First-principles data

Crystal & Symmetry & System & Functional & Remark & Result \\
\hline
BF$_{3}$ adsorbed on the α-cristobalite SiO$_{2}$ (101) surface with 2.4 OSiMe3 nm⁻² and 2.4 OH nm⁻² & - & coverage 0.61 × 10¹⁴ cm⁻², molecular state & r2SCAN+rVV10 & distant slab atoms move, so it may depend on the cell's size; one of several forms of this termination & minimum B-O distance between adsorbate B and surface O 1.70 Å; length of the shortest O-H···F H-bond, measured from the surface H atom to the acceptor 2.06 Å; largest change in B-F bond length on adsorption 0.055 Å \\
clean (110) facet of Mo & - & full inhibitor layer of trimethoxy(propyl)silane (bound by Si(nPr)(OMe)3 → SiC5H13O2* + CH2O* + ½ H2), inhibitor coverage 2.0 nm⁻² (molecules), 1.54 nm² cell & r2SCAN+rVV10 & the first product reacted further & vacuum level relative to the Fermi level, E$_{vac}$ − E$_{F}$ 2.99 eV \\
gaseous PO(OMe)2 & - & name: dimethoxooxophosphorus & ωB97M-V//ωB97X-D3(BJ) & - & O 2p contribution to the orbital from which the electron is removed in vertical ionisation 44 %; P 3p contribution to the orbital from which the electron is removed in vertical ionisation 24 %; P 3s contribution to the orbital from which the electron is removed in vertical ionisation 20 %; hole-orbital weight outside the occupied free-atom shells (vertical ionization) 6 %; r.m.s. radius of the orbital that loses an electron on vertical ionisation 1.6 Å \\
bixbyite In$_{2}$O$_{3}$ & - & pair made of nitrogen replacing oxygen and silicon replacing indium, charge +1, spin 1/2, on the In site with 6 O at a mean 2.19 Å, about C1 symmetry, nucleus: O with 1 Si at 1.68 Å and 2 In at 2.44 to 2.45 Å, 2.86 Å from the atom with the most spin & HSE06 & this charge is never the stable one & spin-up minus spin-down p occupation in the atom's PAW sphere 0.020 electrons \\
bare Ru(0001) & - & reaction [C6H15O3Si]* + Ru(tmm)(CO)3 → [C6H15O3Si]Ru(tmm)(CO)2* + CO (Ru(tmm)(CO)3 = tricarbonyl(trimethylenemethane)ruthenium) at a full inhibitor layer of trimethoxy(propyl)silane (bound by Si(nPr)(OMe)3 → SiC6H15O3* + ½ H2; 1.9 per nm²), 1.57 nm² cell & r2SCAN+rVV10 & not checked against measurements; the separated products may be too high & reaction energy from the separated reactants to the separated products 1.16 eV \\
As2 Ti1 & Pnnm & structure optimized with r2SCAN, axes chosen so that b > a > c & LAK + Boltzmann transport with a constant mean free path & the same calculation in r2SCAN missed its lab check; so anisotropic that a polycrystal's value can lie far from the mean & apparent carrier concentration from the magnitude of the mean Hall coefficient at 295 K 0.386 ×10²² cm⁻³; Hall mobility at 295 K divided by the mean free path in nm 2.66 cm2/V·s \\
bare alpha-Al$_{2}$O$_{3}$ (0001) & - & Hf atom (bonded to 4 N, and to 3 O of the surface) of intact adsorbed Hf(NEtMe)4, surface concentration Γ = 0.73 nm⁻² & PBEsol ΔSCF on r2SCAN+rVV10 geometries & not checked against measurements; less sure for a transition metal in a compound & shift in Hf 4f7/2 binding energy from that of Hf with 4 N nearest neighbours in Hf(NEtMe)4 vapour 1.72 eV \\
the gas-phase ion-pair formation e⁻ + NiO2 → NiO⁺ + O⁻ + e⁻ & - & - & CCSD(T)//ωB97X-D3(BJ) & not checked against measurements; a ground state's spin is unsure & thermochemical onset at 0 K 10.46 eV \\
(11-21) twin grain boundary in WC-structured WC & - & - & r²SCAN & not checked against measurements & W$_{sep}$ 6.26 J m⁻² \\
N in place of one Ti atom 0.2 Å below the TiN(100) surface & - & optimized geometry has N off its nominal site & RPBE on rescaled rev-vdW-DF2 geometries & the same calculation in rev-vdW-DF2 missed its lab check on pure metals; metastable, as the impurity lies over 1 eV lower away from the site; reference state: run without spin, though it may be magnetic & segregation energy relative to the equivalent site 4.2 Å below the surface (negative if this site is favored) -0.82 eV \\
rutile modification of TiO$_{2}$ & - & single-domain (001) film, 50% of the misfit to SnO$_{2}$ accommodated elastically, I-4 structure, referred to ideal rutile axes a ≤ b, 0 K, constant-strain conditions & r2SCAN+rVV10 with PBEsol's Born charges and ε∞ & this method missed its lab check; its symmetry isn't settled; undoped rutile TiO2 comes out much too soft & out-of-plane dielectric constant between fields of ±1 MV/cm 411; P$_{ind}$ normal to the film (E = 1 MV/cm) 36.28 μC cm⁻²; stored energy density at an out-of-plane field of 1 MV/cm 19.90 J/cm³ \\
an isolated pair of neutral Fe and Tl atoms & - & lowest electronic state found, spin-unrestricted & scalar-relativistic Hartree-Fock & unlike r2SCAN's & net number of unpaired electrons at 1.3 Å 7; net number of unpaired electrons at 1.4 Å 7; net number of unpaired electrons at 1.5 Å 7; net number of unpaired electrons at 1.6 Å 7; net number of unpaired electrons at 1.8 Å 7; net number of unpaired electrons at 2 Å 7 \\
glassy Ga$_{2}$O$_{3}$ & - & Ga atom (bonded to 5 O; 2.46 Å from the defect) at an O vacancy (charge +2; the missing O was bonded to 3 Ga; nearest metals Ga at 2.4 Å, Ga at 2.5 Å, Ga at 2.6 Å, Ga at 3.5 Å and Ga at 3.5 Å) & r²SCAN & such values missed their lab check; a learned potential made the glass; includes a lasting rearrangement of the glass & ⁷¹Ga quadrupolar coupling constant C_Q 22.8 MHz; asymmetry parameter η of the electric field gradient tensor 0.75 \\
reaction ZrCl* + H* → Zr* + HCl* on Si-terminated ZrSi2(021) (axes c < a < b) & - & - & r2SCAN+rVV10//rev-vdW-DF2 & the same calculation in rev-vdW-DF2 missed its lab check; probably too high; no saddle, and the path may rise further; the top lies below the separated reactants or products & proposed-path barrier height with the reactants adsorbed far apart as the zero of energy 2.78 eV \\
clean amorphous InGaZnO$_{4}$ surface & - & B atom (bonded to 3 F, and to O of the surface) of intact adsorbed BF3, surface concentration Γ = 0.86 nm⁻² & PBEsol ΔSCF on r2SCAN+rVV10 geometries & not checked against measurements; one small patch, and a learned potential made the glass & B 1s core-level shift with respect to B bound to 3 F atoms in gaseous BF$_{3}$ -3.08 eV \\
EtCpH adsorbed on Ir(111) & - & EtCpH: 1-ethylcyclopentadiene & r2SCAN+rVV10//rev-vdW-DF2 & the same calculation in rev-vdW-DF2 missed its lab check on binding energies & harmonic Gibbs free energy of adsorption at 10 Pa and 200 °C -1.51 eV; harmonic Gibbs free energy of adsorption at 10 Pa and 300 °C -1.20 eV; harmonic Gibbs free energy of adsorption at 10 Pa and 400 °C -0.89 eV \\
reaction 3 Ir(acac)(CO)2(g) + 5 SiH4(g) → Ir3Si5(s) + 3 CH3C(O)CHCCH2(g) + 3/2 CO2(g) + 9/2 CO(g) + 10 H2(g) + 3/2 H2O(g) & - & acac: acetylacetonate & ωB97M(2) with measured sublimation enthalpies and rev-vdW-DF2's formation energy of the solid & the same calculation in ωB97M-V missed its lab check & ΔH$_{rxn}$(298 K) 2.65 eV \\
NH3 adsorbed on hydroxylated hexagonal La2O3(0001), with 10.0 OH per nm² & - & coverage 0.83 per nm², intact & RPBE-D3//r2SCAN+rVV10 & not checked against measurements; one of several forms of this termination; the surface is metastable, as it has a lower form; a bond of the surface opens & adsorption energy (negative if bound) -0.59 eV \\
Mg + Xe system (two neutral atoms in free space) & - & positive sign corresponds to δ+ on Xe, lowest electronic state obtained & scalar-relativistic r2SCAN & - & dipole moment at R = 3 Å 2.42 D; dipole moment at R = 3.25 Å 1.67 D; dipole moment at R = 3.5 Å 1.10 D; dipole moment at R = 3.75 Å 0.70 D; dipole moment at R = 4 Å 0.43 D \\
zinc-blende GaAs & F-43m & titanium replacing gallium, net spin moment: 1 μB for charge 0, 2 μB for charge -1 & DD-r2SCAN + one-dimensional multiphonon theory with HSE06 coupling & such values missed their lab check badly, and real capture can be far faster & direct multiphonon electron capture cross-section at 300 K, charge state 0 4e-18 cm² \\
gaseous Hf(MeCp)(NMe2)⁺ & - & doublet, rearranged, cation of: (dimethylamido)(methylcyclopentadienyl)hafnium & ωB97X-D3(BJ) & - & stockholder (Hirshfeld) charge on Hf 0.70 e; Hirshfeld spin population on the Hf atom 0.86 \\
m-ZrO$_{2}$(-111) surface hydroxylated with 4.5 bridge-bonded OH per nm² & - & reaction O-H* + (O)2Zr(NMe2)2* → (O)3Zr(NMe2)* + HNMe2 (later ligand exchange; following O-H* + Zr(NMe2)4 → O-Zr(NMe2)3* + HNMe2 and then O-H* + O-Zr(NMe2)3* → (O)2Zr(NMe2)2* + HNMe2; the grafted Zr is bonded to four O of the surface), slab model with a 1.33 nm² lateral cell & r2SCAN+rVV10 & - & zero-point correction to the activation barrier (from an intermediate) -0.10 eV \\
CH$_{2}$CO* + O* → CHCO* + OH* on W(110) & - & - & harmonic transition-state theory on rev-vdW-DF2 & this method missed its lab check on barriers & log10 of the forward rate constant in s⁻¹ at 200 °C, per site at unit coverages -1.3; log10 of the forward rate constant in s⁻¹ at 300 °C, per site at unit coverages 1.3; log10 of the forward rate constant in s⁻¹ at 400 °C, per site at unit coverages 3.2; log10(k$_{rev}$/s⁻¹) at 300 °C, per site at unit coverages 5.8 \\
gaseous Mn(MeCp)(CO)2 & - & name: dicarbonyl(methylcyclopentadienyl)manganese & B2GP-PLYP-D3(BJ)//ωB97X-D3(BJ) & not checked against measurements; a ground state's spin is unsure; spin-contaminated & ionization energy without geometry relaxation 7.00 eV; vertical electron affinity 0.43 eV; AEA 0.93 eV \\
substitutional C on the N site (C_N) in freestanding monolayer h-BN & - & - & HSE06 & a lower bound, as the guest's own compounds aren't counted; not checked against measurements & neutral formation energy, B-rich, with C from graphite 1.74 eV; neutral formation energy, N-rich, with C from graphite 4.41 eV \\
bare Si(100) in the p(2×2) buckled-dimer reconstruction & - & Hf atom (in C9H17HfN2; bonded to 2 N and 5 C, and to 2 Si of the surface) of the adsorbed product of the step HfCp(NMe2)3 → Hf(C5H5)(NMe2)2* + NMe2*, surface concentration Γ = 0.85 nm⁻² & r2SCAN ΔSCF on r2SCAN+rVV10 geometries & not checked against measurements; the product may have lower forms; less sure, as electrons probably drifted into a level that the hole pulls down; less sure for a transition metal in a compound & Hf 4f7/2 core-electron binding energy shift (ΔCEBE) from Hf attached to 3 N and 5 C in gaseous (C5H5)Hf[N(CH3)2]3 0.62 eV; final-state (screening) part of the Hf 4f7/2 shift (relative to Hf bonded to 3 N and 5 C in gaseous HfCp(NMe2)3) -1.91 eV \\
TMA precursor adsorbed on bare RuO$_{2}$(110) & - & coverage 0.85 per nm², reacted: split into AlCH3 (on O and Ru) and C2H6 (unbound), 2 Al-C bonds opened and 1 C-C bond formed & r2SCAN+rVV10 & this method missed its lab check; the slab's magnetism is unchecked; the slab's magnetism is probably much exaggerated; counts from the monomer, though the vapour can be largely dimers; other products may be lower & energy of reactive adsorption from the gas phase, negative for exothermic adsorption -4.55 eV \\
N1 Ta2 & P-31m & F bound to the Ta vacancy & r²SCAN & not checked against measurements & log₁₀ c$_{v}$ for 50% F trapping at 100 °C (c$_{v}$ in vacancies per host atom) -34.6; log₁₀ c$_{v}$ for 50% F trapping at 400 °C (c$_{v}$ in vacancies per host atom) -19.4; log₁₀ c$_{v}$ for 50% F trapping at 800 °C (c$_{v}$ in vacancies per host atom) -12.4 \\
diamond (C) & - & platinum interstitial defect & r²SCAN & this charge state isn't settled & platinum Bader net charge at a total defect charge of -2 0.54 e \\
the gas-phase reaction RuCp(allyl)(CO) + H2 → RuCpH(CO) + propene & - & - & PBE0-D3(BJ) & not checked against measurements & enthalpy of reaction at 298 K 130.1 kJ mol⁻¹; reaction entropy change at 298 K, 1 bar 86 J/(mol K) \\
gas-phase reaction Si(nBu)F3 → SiHF3 + C4H8 & - & C4H8: 1-butene & transition-state theory on ωB97M(2)//PBE0-D3(BJ) & not checked against measurements & log10[k∞(200 °C)/s⁻¹] -24.0; log10[k∞(300 °C)/s⁻¹] -17.5; log10[k∞(400 °C)/s⁻¹] -12.9 \\
a-GaZnO (Ga:Zn = 2:1) & - & O atom (bonded to 3 Ga; 2.90 Å from the defect) at an O vacancy (charge 0; the missing O was bonded to 2 Ga and 2 Zn; nearest metals Ga at 1.4 Å, Ga at 1.6 Å, Zn at 2.1 Å, Zn at 2.6 Å and Ga at 3.4 Å) & LAK on r2SCAN geometries & such values missed their lab check; a learned potential made the glass & ¹⁷O quadrupole coupling constant (C_Q) 5.10 MHz \\